Calculated properties

bare (001) surface of C54-TiSi2, surface Ti atom (bonded to H and 8 Si, and to Si of the adsorbate; level with the adsorbate-free surface's top heavy atom) beside reacted SiH2Cl2 (split into SiH2 (on Si and Ti) and 2 × Cl (on Ti)), coverage 0.64 per nm² by r²SCAN ΔSCF on r²SCAN+rVV10 geometries (remark: its lab check passed, but had no case like this; the thin slab distorts; the surface is metastable, as it has a lower form; its calibration, in a metal, may not carry over; other products may be lower) => core-level Ti 2p3/2 binding energy (from the Fermi level, calibrated to one measured line) 453.83 eV
(101) surface of α-cristobalite SiO2 with 4.9 NH2 groups per nm², band of the umbrella of CH3 bonded to C (3 modes per cell) at the reacting site after the step N-H* + Hf(NEtMe)4 → N-Hf(NEtMe)3* + HNEtMe, 1.6 nm² cell by rev-vdW-DF2 (remark: such values missed their lab check in r2SCAN+rVV10; one of several forms of this termination; the product may have lower forms) => harmonic wavenumber (intensity-weighted mean) 1353 cm-1
scission of surface-bound CHCHCCHCHCHC into surface-bound CCHCHCHC and C2H2 on Rh(111) by optB88-vdW//rev-vdW-DF2 (remark: not checked against measurements) => reaction energy (each species adsorbed separately) -0.03 eV
gaseous Rh(CO)2, name: dicarbonylrhodium by B2GP-PLYP-D3(BJ)//ωB97X-D3(BJ) (remark: not checked against measurements; a ground state's spin is unsure) => adiabatic ionization energy 7.98 eV
amorphous InGaZnO4 of low density (5.24 g/cm³), Ga atom (neighbours O at 1.90, 1.92, 2.04 and 2.05 Å; H at 1.55 Å; nearest metal In at 2.93 Å; 1.55 Å from the defect) at interstitial H (charge -1; as H on metal; nearest metals Ga at 1.5 Å, Zn at 2.7 Å, Ga at 2.8 Å, Ga at 3.0 Å and In at 3.0 Å) by LAK on r²SCAN geometries (remark: such values missed their lab check; a learned potential made the glass; usually not the lowest form at this charge) => quadrupole coupling C_Q of ⁷¹Ga -39.2 MHz, field-gradient asymmetry η 0.36
the gas-phase dissociation i-C4H10⁺ → iPr⁺ + CH3, parent molecule: isobutane by ωB97M-V//ωB97X-D3(BJ) (remark: not checked against measurements) => dissociation energy at 0 K 0.70 eV
the first transition state in the aqueous cleavage of the Si-N bond of SiF2-NH in the ring SiF2NH(SiH2NH)2 (a cluster model of silicon nitride) by HF, 3 further explicit waters, etchant at 1 mol/L, associative path; at this point: Si-F forms and H transfer by ωB97M-V/SMD//B3LYP-D4 => Si-N Wiberg bond order (bond to the leaving group) 0.77, intrinsic atomic orbital charge on the central Si 1.94 e, intrinsic atomic orbital charge on the leaving N -1.19 e, Si-F Wiberg bond order (forming bond) 0.09
otherwise clean Ge(001)-2×1, strained by −1.5% in its plane, reaction PH2* → PH* + H* (decomposition of an adsorbed fragment; the group's H moves to a surface Ge atom that is two bonds from its site, and its P atom bonds to a surface Ge atom that is two bonds from its site) at the two atoms of one dimer (Ge-PH2 and Ge-H), 2.48 nm² cell by RPBE//r²SCAN+rVV10 (remark: not checked against measurements) => reaction energy (to the product, at the best site found) 0.19 eV
a-InGaO (In:Ga = 1:1), O atom (bonded to 2 In and 1 Ga at 1.88 to 2.14 Å), defect-free, quenched sample 3 by LAK on r²SCAN geometries (remark: such values missed their lab check; a learned potential made the glass) => quadrupole coupling C_Q of ¹⁷O 5.26 MHz
silicon dangling bond back-bonded to three silicon atoms near the interface of Al2O3 with Si(001), 0.9 Å into the Si from interface 1, the upper (001) face of Si against Al2O3, total charge 0, reaction: Si• + HF → Si-F + H by HISS + transition-state theory with a kT/h prefactor (remark: one path at one site in one model; the released atom ends up bonded, not free; more than one step, with one saddle converged; not checked against measurements) => log10 of the zero-point-corrected reverse rate per second (at 125 °C) 6.4, log10 of the zero-point-corrected reverse rate per second (at 400 °C) 9.3
isolated neutral Li–Pd diatomic system, lowest electronic state found, relative to the separate atoms by scalar-relativistic MP2 (remark: not checked against measurements) => interaction energy (0.35 Å apart) 818.3 eV, interaction energy (0.4 Å apart) 572.6 eV, interaction energy (0.45 Å apart) 409.8 eV, interaction energy (0.5 Å apart) 299.9 eV, interaction energy (0.6 Å apart) 170.6 eV, interaction energy (0.7 Å apart) 102.3 eV
beta-gallia, nearest-neighbor N_O–Va_O pair, charge +2, spin 1/2, on the O site with 4 Ga at a mean 2.01 Å and the O site with 3 Ga at a mean 1.87 Å, about C1 symmetry, nucleus: Ga with 6 O at 1.92 to 2.09 Å, 3.43 Å from the atom with the most spin by PBEsol on HSE06 geometries (remark: the isotropic part lacks core polarization) => isotropic ⁶⁹Ga hyperfine coupling a -8.56 MHz, axial ⁶⁹Ga hyperfine coupling b (A∥ = a + 2b) 0.34 MHz